compound & symmetry & system & functional & remark & result \\
\hline
aqueous half-reaction [MoO2F(OH)(H2O)2] + e⁻ ⇌ [MoOF(OH)3]⁻ + H2O & - & - & PBE0-D3(BJ)/SMD//B3LYP-D4 with no outer waters and a literature proton hydration energy & the same calculation in ωB97M-V/SMD missed its lab check; the method's mean absolute error on like measurements is 0.38 V & standard electrode potential relative to the standard hydrogen electrode (SHE) 0.04 V \\
amorphous 5:1:3 indium-gallium-zinc oxide & - & In atom (bonded to 6 O; to 5 O without the defect; 2.52 Å from the defect) at interstitial H (charge +1; as a hydroxyl; nearest metals Zn at 2.4 Å, In at 2.5 Å, In at 2.8 Å, In at 3.0 Å and In at 3.1 Å) & r²SCAN & such values missed their lab check, which had only other elements; a learned potential made the glass & ¹¹⁵In quadrupole coupling C_Q (eQV_zz/h) -121 MHz; η (EFG) 0.58 \\
titanium trialuminide (TiAl₃) & I4/mmm & vacancy-mediated migration of Co, Al sublattice, paired with V_Al, rich limits at the elemental references or the onset of spontaneous vacancy formation, other compounds not considered & RPBE on r2SCAN geometries & the same calculation in r2SCAN missed its lab check; diffusion in real samples may be far faster & activation energy of diffusion with equilibrium vacancies, Ti-rich 2.66 eV; activation energy of diffusion with equilibrium vacancies, Al-rich 3.18 eV \\
adsorbed HBr on clean GaAs(110) & - & undissociated, 0.74 molecules/nm² & r2SCAN+rVV10 & this method missed its lab check; at best metastable, as a reacted form is lower in r2SCAN+rVV10 & E_ads (negative for stable adsorption) -0.39 eV \\
Co & P63/mmc & under a constant hydrostatic pressure of 4 GPa & r²SCAN & - & a-axis lattice constant 2.456 angstrom; lattice constant c 3.990 angstrom \\
decomposition of chemisorbed or physisorbed CH₂NCH₂CH₂N to surface-bound CHNCH₂CH₂N and H on Al/Ni-terminated NiAl(110) & - & - & harmonic transition-state theory on RPBE//rev-vdW-DF2 & - & base-10 logarithm of the forward reaction rate constant in s⁻¹ at 200 °C 6.0; base-10 logarithm of the forward reaction rate constant in s⁻¹ at 300 °C 7.3; base-10 logarithm of the forward reaction rate constant in s⁻¹ at 400 °C 8.2; log10 of the backward rate constant in site⁻¹ s⁻¹ at 300 °C and unit coverages 6.4 \\
single Cu adatom at an A-type step on Cu(111) with 50% Ti in the edge row, at every other site & - & - & RPBE & the same calculation in r2SCAN+rVV10 missed its lab check on barriers; the added element's arrangement is assumed & migration barrier on the upper terrace, by hopping 0.047 eV; Ea for hopping along the step foot 0.327 eV; energy barrier for an adatom at the upper step edge to hop down to the lower terrace 0.299 eV; Ehrlich-Schwoebel (ES) barrier, hopping mechanism, as descent saddle minus terrace saddle 0.027 eV; downhill exchange barrier at the step, from the upper edge 0.114 eV; additional step-edge barrier for exchange descent, taken as descent saddle energy minus terrace saddle energy -0.158 eV \\
Ta(N(CH3)2)(NH3) adsorbed on N-terminated ε-TaN(10-11) & - & - & rev-vdW-DF2 & - & smallest bond length between Ta of the adsorbate and N of the surface 2.07 angstrom; shortest bond from adsorbate Ta to surface Ta 2.87 angstrom; length of the longest Ta-N bond within the adsorbed species 2.30 angstrom; d(C–N) in the adsorbate 1.46 angstrom \\
amorphous SiO2 with 4.1 OH per nm² & - & full inhibitor layer of hexamethyldisilazane (bound by SiMe3(NHSiMe3) + H* → SiC3H9* + SiC3H11N), 1.45 nm² cell, 2.8 molecules per nm² & r2SCAN+rVV10 & this method missed its lab check on layers' densities and losses; one patch of a glass that a learned potential made; the slab has a lower form & average reaction energy per molecule -0.71 eV; reaction energy for refilling the vacancy left by the most weakly bound molecule -0.48 eV \\
cobalt disilicide (CoSi₂) & Fm3̄m & randomly distributed Ge_Si substitutional defects, c = 5.8/100 per lattice site, or 9% relative to Si sites only, static ions, directional average & LDA + Kubo-Greenwood on PBEsol geometries & not checked against measurements; the extrapolation to zero broadening is over 20% unsure; may be somewhat high, as the method gives the perfect crystal a resistivity too & electrical resistivity in the T → 0 limit 1.5 micro-ohm cm; residual resistivity per unit defect concentration 0.26 μΩ cm per % of sites \\
Mo solute at the (213̄1) twin boundary in hexagonal close-packed Ru & - & area per solute atom of 0.93 nm² & GGA-PBEsol & only its sign in r2SCAN was checked against measurements & free-surface minus interface segregation energy per solute atom (Rice-Wang, negative = embrittling), with the most stable site on either fracture surface -0.03 eV \\
F_i at the θ-CuAl₂ (101)[010] STGB & - & boundary loaded with 1.08 solute atoms per nm² & r²SCAN & not checked against measurements; a lower structure of the clean boundary exists & ΔE_seg, most stable site, referenced to the like site in bulk CuAl₂ (negative for binding) -0.66 eV \\
Ta-doped 2H-MoSe₂ (P63/mmc, 12.5% of Mo sites substituted, 2.0×10²¹ cm⁻³) & - & neutral dopants periodically arranged in the layered bulk, cell fixed to the undoped r2SCAN+rVV10 one, spin-orbit interaction omitted & r2SCAN on r2SCAN+rVV10 geometries & not checked against measurements & band velocity renormalization v/v_undoped at the Fermi surface (corrected for Brillouin-zone folding) 1.01; band-unfolding weight on the Fermi surface 86 %; Ta contribution to the band at the Fermi level 6.8 %; percentage contribution of the replaced atom to the undoped band at the Fermi level 9.3 % \\
gas-phase reaction HfF4(PH3) → HfF4 + PH3 & - & - & ωB97M(2)//PBE0-D3(BJ) & not checked against measurements & BDE at 298 K 42.3 kJ mol⁻¹ \\
germanium (Ge) & - & substitutional Hf dopant (Hf_Ge), charge state 0, off-center Hf resembling a vacancy-interstitial pair, defect density 1e20 cm⁻³ & PBEsol (partly with r2SCAN force constants) + T-matrix and Boltzmann transport & the same calculation in r2SCAN missed its lab check; rough, as its electronic state depends on the k-points; the host's gap nearly or wholly closes in this functional; rough, as an atom is too loosely held to be harmonic; sensitive to a small gap between the defect's levels & phonon heat conductivity at a temperature of 200 K 11.9 W m-1 K-1; phonon heat conductivity at a temperature of 400 K 9.09 W m-1 K-1; phonon heat conductivity at a temperature of 600 K 7.38 W m-1 K-1 \\
O vacancy near the amorphous Al₂O₃/amorphous InGa₃Zn₂O₈ interface & - & 0.4 Å from interface 2 on the amorphous Al₂O₃ side & HISS & one site in one model; one charge is only metastable; a nearby site is lower; a lower state of another sort isn't counted; includes a wider rearrangement of the stack; a lower structure may be missing; the same calculation in HSE06 missed its lab check & +2/0 trap level above the valence band edge of amorphous InGa₃Zn₂O₈ 4.44 eV \\
InGaZnO₄ in the amorphous phase & - & O atom (of those within 4 Å) whose 1s level changes most at an O vacancy (charge +2) & r2SCAN with half a core hole & such values missed their lab check; a learned potential made the glass; some sites include a lasting rearrangement of the glass & mean shift of the O K-edge absorption onset for the 3 sites coordinated by 2 Ga and 2 Zn, relative to the same atom in the defect-free structure -0.41 eV; mean shift of the O K-edge absorption onset for the 4 sites coordinated by 2 In and 1 Ga, relative to the same atom in the defect-free structure -0.51 eV; shift of the onset of the O K-edge absorption (relative to the same atom without the defect, mean over the 9 sites where it's bonded to 2 In, 1 Ga and 1 Zn) -0.05 eV; mean shift of the O K-edge absorption onset for the 6 sites coordinated by 3 In and 1 Ga, relative to the same atom in the defect-free structure -0.01 eV; mean shift of the O K-edge absorption onset for the 4 sites coordinated by 3 In and 1 Zn, relative to the same atom in the defect-free structure -0.36 eV; mean shift of the O K-edge absorption onset for the 6 sites coordinated by 1 In and 2 Ga, relative to the same atom in the defect-free structure 0.10 eV \\
fluorinated ZnO(101̄0) in the wurtzite structure, 11.9×10¹⁴ F/cm² & - & reaction Zn* + 2 F* + 2 HCOOH(g) → Zn vacancy + Zn(HCOO)2(g) + 2 HF(g) at a top Zn atom (originally bonded to 4 F and 1 O), lateral cell area of 1.34 nm² & ωB97M-V//r2SCAN+rVV10 & r2SCAN+rVV10 missed its lab check on which materials etch; the surface is metastable, as it has a lower form & energy change of the overall reaction per etched atom 2.17 eV \\
cubic indium sesquioxide & - & Li incorporated on the In sublattice (Li_In), charge 0, on the In site with 6 O at 2.13 to 2.23 Å, atom: O with 1 O at 1.51 Å, 1 Li at 2.10 Å and 2 In at 2.32 to 2.36 Å, 2.1 Å from the defect & r²SCAN & - & ground-state q_Bader(O) -0.74 e; defect-induced change in the Bader charge on oxygen 0.55 e \\
first transition state in the aqueous cleavage of the Si-O bond of Si(OSiH3)3-OH (a cluster model of SiO2) by OH⁻ & - & 3 further explicit waters, etchant at 1 mol/L, associative path; at this point: Si-O forms and 2 H transfers & B3LYP-D4/C-PCM & - & r(Si–O_leaving) 1.640 angstrom; imag. freq. (abs. value) 202 cm^-1; Si-O distance (forming bond) 2.122 angstrom; ∠(incoming group···central atom–leaving group) 86 degrees \\
Pca2_1 HfO₂ (011) slab in vacuum (8 cation layers) & - & polar c direction, ε∥ = +1.5% (biaxial), both faces bare & HSE06 on r2SCAN+rVV10 geometries & not checked against measurements; it may have no barrier to the lower form; only metastable; the k-mesh can miss a band edge & electron affinity from the bulk CBM at the positive polar surface -0.04 eV; bulk-based EA of the negatively polarized surface 1.79 eV \\
silicon (Si) & - & substitutional Zn dopant (Zn_Si), lowest formation energy configuration for each q & HSE & - & relaxation volume ΔV_rel of the -1 charge state, Fermi energy at the valence band edge 2.9 Å³; V_rel (q = -1, EF = CBM) 5.7 Å³; formation energy shift per percent of tensile biaxial (001) strain, q = -1, at EF = EV -22 meV/%; minimum ∂E_form/∂ε over orientations, uniaxial tension along [110] with lateral relaxation, charge state -1, Fermi level at Ev -36 meV/%; strain coefficient of the formation energy (tension positive) for uniaxial loading along [110] with free lateral relaxation, most positive over orientations, charge -1, Fermi level at EV 16 meV/% \\
the aqueous cleavage of the Si-N bond of Si(NH2)3-NH2 (a cluster model of silicon nitride) by NH2OH (by its O) & - & 3 further explicit waters, etchant at 1 mol/L, associative path & ωB97M-V/SMD//B3LYP-D4 & this method missed its lab check & electronic complexation energy (reactant complex minus separated reactants) -48.2 kJ mol⁻¹; ΔE‡_el (separated reactants → TS1, Si-O bond formation) 8.2 kJ mol⁻¹; relative electronic energy of the adduct intermediate (separated reactants set to zero) -65.7 kJ mol⁻¹; electronic energy of the second saddle point (Si-N breaking) relative to the separated-reactant asymptote -46.0 kJ mol⁻¹; electronic energy ΔE of the product complex referenced to the free reactants -111.4 kJ mol⁻¹ \\
Al(N(CH3)2)3Br adsorbed on Al-terminated γ-TiAl(110) & - & - & rev-vdW-DF2 & - & adsorbate net charge from Bader charge analysis -1.15 e; ΔΦ_ads at an area of 1.83 nm² per adsorbate -0.25 eV; wavenumber of the stiffest harmonic adsorbate mode 3067 cm^-1 \\